Computed values

We ran r2SCAN+rVV10 on a C atom (bonded to 3 H and O) of intact adsorbed MeOH on bare amorphous HfO2 substrate (surface coverage 0.84 nm⁻²) (remark: one small patch, and a learned potential made the glass; at best metastable, as a reacted form is lower) and found that its bond length C-H is 1.09 Å, its bond length C-O is 1.44 Å and its height above the adsorbate-free surface's top heavy atom is 0.9 Å.

When a C atom (in a molecule with no bond to the surface; bonded to H, 2 C and Zr; one of 5 alike) of intact adsorbed ZrCp(NMe2)3 on (0001)-oriented β-Si3N4 with surface concentrations of 6.0 × 10¹⁴ NH2/cm² and 6.0 × 10¹⁴ NH/cm² (surface coverage 0.67 nm⁻²) is calculated with r2SCAN+rVV10, the bond length C-H is 1.08 Å, the shortest bond length C-C is 1.41 Å, the longest bond length C-C is 1.42 Å, the bond length C-Zr is 2.58 Å and the height above the adsorbate-free surface's top heavy atom is 6.1 Å.

When a C atom (in a molecule with no bond to the surface; bonded to 3 H and C) of intact adsorbed (1,3-cyclohexadiene)(methylcyclopentadienyl)iridium on hydroxylated α-cristobalite SiO2(101) (single silanols, 4.9 OH/nm²) (surface coverage 0.61 nm⁻²) is calculated with r2SCAN+rVV10, the bond length C-H is 1.09 Å, the bond length C-C is 1.49 Å and the height above the adsorbate-free surface's top heavy atom is 2.1 Å.

We ran r2SCAN+rVV10 on a C atom (in C2H8AlN2; bonded to 3 H and C) of the adsorbed product of the step N-AlEt2* + N2H4 → N-AlEt(NHNH2)* + C2H6 (earlier: AlEt3 monomer binds at N-H and loses Et as C2H6) on AlN(10-10) with one NH2 on each surface Al atom and one H on each surface N atom (surface coverage 1.08 nm⁻²) (remark: the product may have lower forms) and found that its bond length C-H is 1.09 Å, its bond length C-C is 1.54 Å and its height above the adsorbate-free surface's top heavy atom is 2.7 Å.

We ran r2SCAN+rVV10 on a C atom (bonded to 2 H, and to Cl and Si of the surface) of intact adsorbed CH2 on Cl-covered Si(100)-p(2×1) with all dimers doubly occupied (one Cl per dimer Si) (surface coverage 0.85 nm⁻²) (remark: at best metastable, as a reacted form is lower) and found that its bond length C-H is 1.09 Å, its bond length C-Cl (to the surface) is 1.85 Å, its bond length C-Si (to the surface) is 1.94 Å and its height above the adsorbate-free surface's top heavy atom is 0.0 Å.

When a C atom (in C5H7O2; bonded to H and 2 C, and to C of the surface) of reacted acetylacetone (enol) (split into C5H7O2 (on C and Si) and H (on C)) on non-passivated (11-20) surface of 4H-SiC (surface coverage 0.93 nm⁻²) is calculated with r2SCAN+rVV10 (remark: other products may be lower), the bond length C-H is 1.09 Å, the bond length C-C is 1.53 Å, the bond length C-C (to the surface) is 1.53 Å and the height above the adsorbate-free surface's top heavy atom is 1.4 Å.

When a C atom (in a molecule with no bond to the surface; bonded to H, N and 2 C; one of 2 alike) of intact adsorbed SiH3(NiPr2) on a-Al2O3 with OH coverage of 7.2 nm⁻² (surface coverage 0.90 nm⁻²) is calculated with r2SCAN+rVV10 (remark: one small patch, and a learned potential made the glass; the surface is metastable, as it has a lower form), the bond length C-H is 1.09 Å, the bond length C-N is 1.50 Å, the shortest bond length C-C is 1.52 Å, the longest bond length C-C is 1.53 Å and the height above the adsorbate-free surface's top heavy atom is 0.6 Å.

When a C atom (in C2H5Al; bonded to 2 H, C and Al) of reacted AlEt3 (split into C2H5Al (on Ga and N) and 2 × C2H5 (on Ga)) on bare, unpassivated (10-10) GaN (surface coverage 1.01 nm⁻²) is calculated with r2SCAN+rVV10 (remark: other products may be lower), the bond length C-H is 1.09 Å, the bond length C-C is 1.54 Å, the bond length C-Al is 1.95 Å and the height above the adsorbate-free surface's top heavy atom is 3.0 Å.

We ran r2SCAN+rVV10 on a C atom (in C4H10N; bonded to 3 H and C; one of 2 alike) of the adsorbed product of the step SiH2(NEt2)2 → SiH2(NEt2)* + NEt2* on clean wurtzite ZnO(10-10) (surface coverage 0.75 nm⁻²) (remark: the product may have lower forms) and found that its bond length C-H is 1.09 Å, its bond length C-C is 1.52 Å and its height above the adsorbate-free surface's top heavy atom is 2.8 Å.